## ScNi4Cd [F-43m]
r²SCAN results
g(E_F): 0.62 per eV per atom

## monoclinic Sr₄RhBr₃ [No. 13]
r²SCAN+rVV10 results
g(E_F): 0.22 per eV per atom

## tetragonal TiPdPt₂ [No. 123]
r²SCAN results
g(E_F): 0.22 per eV per atom

## rhombohedral Zr₃AuZn₈ [No. 160]
r²SCAN results
g(E_F): 0.51 per eV per atom

## rhombohedral Ca₃Pd₈Sb [No. 160]
r²SCAN results
g(E_F): 0.60 per eV per atom

## tetragonal Ni₂IrPt [No. 123]
r²SCAN results
g(E_F): 0.76 per eV per atom

## orthorhombic VMn₂Co₃ [No. 65]
r²SCAN results
g(E_F): 0.38 per eV per atom

## tetragonal Fe₅IrSi₂ [No. 115]
r²SCAN results
g(E_F): 0.62 per eV per atom

## tetragonal K₈SrPo₆ [No. 121]
r²SCAN+rVV10 results
g(E_F): 0.32 per eV per atom

## orthorhombic Sr₂Au₅Ga₄ [No. 69]
r²SCAN results
g(E_F): 0.39 per eV per atom

## CaBe2Ge2-type NdIr₂Si₂
r²SCAN results
g(E_F): 0.48 per eV per atom

## tetragonal VIr₃Al₂ [No. 123]
r²SCAN results
g(E_F): 0.28 per eV per atom

## monoclinic Ta₂V₄Au₃C₃ [No. 15]
r²SCAN results
g(E_F): 0.66 per eV per atom

## tetragonal SrIrZnSn₂ [No. 129]
r²SCAN results
g(E_F): 0.42 per eV per atom

## hexagonal Ti₅Si₃N [No. 193]
r²SCAN results
g(E_F): 0.43 per eV per atom

## tetragonal ErPt₂Si₂ [No. 139]
r²SCAN results
g(E_F): 0.52 per eV per atom